Calculated properties

| formula | symmetry | functional | remark | E_f [eV atom⁻¹] |
|---|---|---|---|---|
| SrSnO3 | P4/mbm | SCAN | doubtful: it includes the strain energy of another functional's geometry | -2.50 |
| Mg4CuS5 | I4/mmm | DFT-PBEsol | - | -1.17 |
| TaNbCN | P4/mmm | DFT-PBE | - | -0.79 |
| ScZn3C2 | P6/mmm | r²SCAN+rVV10 | - | 0.62 |
| AuCuSn8 | C222 | DFT-PBEsol | - | -0.07 |
| ScInO3 | R32 | vdW-DF-cx | doubtful: it includes the strain energy of another functional's geometry | -2.71 |
| TiTaNb2Ru4 | Amm2 | DFT-PBE | doubtful: it includes the strain energy of another functional's geometry | -0.35 |
| CuMnSb | I-4m2 | PET-OMat-S (machine-learned potential) | - | 0.09 |